{"formula": "monoclinic zirconium dioxide", "sg": "P2_1/c", "case": "(Mg_Zr–Cl_O) defect complex, charge 0, spin 1/2, on the O site with 3 Zr at a mean 2.09 Å, about C1 symmetry, nucleus: O with 3 Zr at 2.05 to 2.13 Å, 2.69 Å from the atom with the most spin", "xc": "DD-PBE0 on HSE06 geometries", "remark": "this charge is never the stable one", "isotropic ¹⁷O hyperfine coupling a [MHz]": -5.83, "axial ¹⁷O hyperfine coupling b (A∥ = a + 2b) [MHz]": -5.77, "quadrupole coupling eQVzz/h of ¹⁷O [MHz]": -0.94, "net spin on the atom (in its Voronoi cell) [electrons]": 0.032}
{"formula": "ruthenium metal (Ru)", "sg": "Fm-3m", "case": "cleavage fracture on (311) planes, bulk interplanar distance at the cut d = 1.14 Å", "xc": "PBEsol on rescaled r2SCAN geometries", "remark": "not checked against measurements; may be of another magnetic state", "relaxed work of separation (both faces together, in the 1×1 cell) [J/m²]": 6.86, "rigid work of separation (both faces together, unrelaxed) [J/m²]": 7.24, "peak traction (in rigid separation, estimated at r2SCAN's peak opening) [GPa]": 42.6}
{"formula": "baddeleyite-type hafnia", "case": "(Vac_O–C_O) defect complex, O sites with 4 Hf ligands, mean bond length 2.20 Å, and 3 Hf ligands, mean bond length 2.08 Å, net spin moment 0 μB when the charge is +2 and 1 μB when it is +1, metastable geometry at charge +2", "xc": "HISS", "remark": "one charge is never the lowest (negative U); a lower electronic state was found; one vibration describes it poorly; such values missed their lab check", "Huang Rhys factor (charge +2, from the geometry of charge +1)": 42, "effective phonon energy (charge +2, along the +2/+1 configuration coordinate) [meV]": 35, "Huang Rhys factor (charge +1, from the geometry of charge +2)": 100, "effective phonon energy (charge +1, along the +2/+1 configuration coordinate) [meV]": 33}
{"formula": "peracetic acid oxidation of the Si–C bond of the low-k organosilicate model cluster Si(OH)2F–CH3 in water", "case": "3 additional explicit water molecules, 1 M etchant, stepwise oxidation", "xc": "ωB97M-V/SMD//B3LYP-D4", "remark": "this method missed its lab check", "Gibbs energy of the reactant complex relative to the separated reactants (25 °C) [kJ/mol]": 15.5, "Gibbs energy of the intermediate relative to the separated reactants (adduct, 25 °C) [kJ/mol]": 62.6, "Gibbs energy of the product complex relative to the separated reactants (25 °C) [kJ/mol]": -317.1}